AlIr [Pm$\bar{3}$m], vanadium diffusion by exchange with a vacancy, on Ir's site, paired with a vacancy of Ir by RPBE on r2SCAN geometries (remark: not checked against measurements; an upper bound; activation energies built on it missed their lab check) → migration barrier (in all three dimensions) 4.51 eV, top of the highest hop in which the guest moves (above the lowest guest-vacancy pair) 2.99 eV
ZrN [Fm$\bar{3}$m], palladium diffusion by exchange with a vacancy, on N's site, paired with a vacancy of N by optB86b-vdW on r2SCAN geometries (remark: not checked against measurements; activation energies built on it missed their lab check) → migration barrier (in all three dimensions) 3.41 eV, top of the highest hop in which the guest moves (above the lowest guest-vacancy pair) 2.55 eV
V_W on the Si-terminated C11b WSi$_{2}$(001) surface, ideal cut, lowest-energy termination by RPBE (remark: the same calculation in r2SCAN missed its lab check on pure metals' adatoms; a lower path may exist; may not be converged with the cell's size; this ideal face wouldn't be stable in equilibrium) → migration barrier 1.69 eV
diffusion of the pair of substitutional Mg and a vacancy on Si sites in bulk MnP-type NiSi by r2SCAN meta-GGA (remark: not checked against measurements) → migration barrier 1.34 eV